Computed values

OH-terminated amorphous SiO2 (4.1 OH nm⁻²), N atom (in C2H8N, which has no bond to the surface; bonded to 2 H and 2 C; donating 2 H bonds to O) of reacted HNMe2 (turned into C2H8N (with H from the slab, with no bond to the surface)), coverage 0.69 per nm²
functional: r2SCAN+rVV10
remark: one small patch, and a learned potential made the glass; the surface is metastable, as it has a lower form; other products may be lower
shortest N-H bond distance: 1.02 angstrom
maximum bond distance r_max(N–H): 1.16 angstrom
d(N–C): 1.47 angstrom
closest H···O contact among donated hydrogen bonds: 1.33 angstrom
height relative to the topmost heavy atom of the surface before adsorption: 0.2 angstrom

β-Si3N4(0001) (6.0 NH2/nm², 6.0 NH/nm²), surface N atom (bonded to 2 H and Si, and to Hf of the adsorbate; donating an H bond to N; 0.2 Å above the adsorbate-free surface's top heavy atom) beside the adsorbed product of the step N-Hf(NEtMe)3* + N2H4 → N-Hf(NEtMe)2(NHNH2)* + HNEtMe (earlier: Hf(NEtMe)4 binds at N-H and loses NEtMe as HNEtMe), coverage 0.67 per nm²
functional: r2SCAN+rVV10
remark: the product may have lower forms
shortest N-H bond distance: 1.02 angstrom
maximum bond distance r_max(N–H): 1.03 angstrom
d(N–Si): 1.75 angstrom
distance from surface N to the bonded Hf atom of the adsorbate: 2.53 angstrom
H···N distance as donor D in D–H···N: 1.94 angstrom

AlN(0001) with NH2 (θ = 3/4) and NH3 (θ = 1/4) coadsorbed on separate top-layer Al atoms, surface N atom (bonded to 3 H and Al; donating 2 H bonds to N, donating an H bond to O; 0.1 Å below the adsorbate-free surface's top heavy atom) beside reacted HCOOH (split into CHO2 (with no bond to the surface) and H (on N)), coverage 1.00 per nm²
functional: r2SCAN+rVV10
remark: the slab has an unscreened polarization field; other products may be lower
shortest N-H bond distance: 1.02 angstrom
maximum bond distance r_max(N–H): 1.05 angstrom
d(N–Al): 1.91 angstrom
closest H···N contact among donated hydrogen bonds: 1.79 angstrom
H···O distance as donor D in D–H···O: 1.72 angstrom

OH-terminated amorphous InGaZnO4 (6.9 OH nm⁻²), N atom (bonded to 2 H and C, and to Ga of the surface; donating an H bond to O) of intact adsorbed aniline, coverage 0.86 per nm²
functional: r2SCAN+rVV10
remark: one small patch, and a learned potential made the glass; the surface is metastable, as it has a lower form
shortest N-H bond distance: 1.01 angstrom
maximum bond distance r_max(N–H): 1.02 angstrom
d(N–C): 1.42 angstrom
N–Ga bond length to the surface: 2.26 angstrom
H···O distance as donor D in D–H···O: 1.98 angstrom
height relative to the topmost heavy atom of the surface before adsorption: -0.1 angstrom